With an optimally tuned hybrid (PBE-based), we obtain for the sodium magnesium antimonide NaMgSb [P4/nmm] a SR exact-exchange weight from optimal tuning of 32.2 % and a WF spread Ω for the orbital used to tune the hybrid of 3.71 Å².
With an optimally tuned hybrid (PBE-based), we obtain for the thallium barium niobium oxide TlBa₂NbO₆ [R-3] a SR exact-exchange weight from optimal tuning of 20.5 % and a WF spread Ω for the orbital used to tune the hybrid of 1.59 Å².
With an optimally tuned hybrid (PBE-based), we obtain for the cesium barium antimonide CsBaSb [P4/nmm] a SR exact-exchange weight from optimal tuning of 30.3 % and a WF spread Ω for the orbital used to tune the hybrid of 5.68 Å².
With an optimally tuned hybrid (PBE-based), we obtain for BaGa₂GeS₆ [P1] a SR exact-exchange weight from optimal tuning of 29.7 % and a WF spread Ω for the orbital used to tune the hybrid of 2.32 Å².
Calculations on SbAsTe₃ [R3c] with an optimally tuned hybrid (PBE-based) yield a SR exact-exchange weight from optimal tuning of 26.0 % and a WF spread Ω for the orbital used to tune the hybrid of 3.42 Å².
With an optimally tuned hybrid (PBE-based), we obtain for the lithium barium arsenide LiBaAs [P6₃/mmc] a SR exact-exchange weight from optimal tuning of 29.5 % and a WF spread Ω for the orbital used to tune the hybrid of 4.13 Å².
With an optimally tuned hybrid (PBE-based), we obtain for Ba3Ta2O8 [R-3m] a SR exact-exchange weight from optimal tuning of 26.2 % and a WF spread Ω for the orbital used to tune the hybrid of 1.19 Å².
With an optimally tuned hybrid (PBE-based), we obtain for the barium strontium titanium oxide BaSrTiO₄ [Cmcm] a SR exact-exchange weight from optimal tuning of 24.5 % and a WF spread Ω for the orbital used to tune the hybrid of 1.24 Å².
With an optimally tuned hybrid (PBE-based), we obtain for Rb₂Be₂Si₂O₇ [Pnn2] a SR exact-exchange weight from optimal tuning of 37.0 % and a WF spread Ω for the orbital used to tune the hybrid of 1.62 Å².
With an optimally tuned hybrid (PBE-based), we obtain for ordered Mg₀.₂₅Zn₀.₇₅Se [P-4m2] a SR exact-exchange weight from optimal tuning of 41.3 % and a WF spread Ω for the orbital used to tune the hybrid of 2.29 Å².
With an optimally tuned hybrid (PBE-based), we obtain for Rb₂CdBr₂F₂ [I4/mmm] a SR exact-exchange weight from optimal tuning of 49.3 % and a WF spread Ω for the orbital used to tune the hybrid of 1.98 Å².
Calculations on rock-salt RbBr [Fm-3m] with an optimally tuned hybrid (PBE-based) yield a SR exact-exchange weight from optimal tuning of 53.3 % and a WF spread Ω for the orbital used to tune the hybrid of 1.92 Å².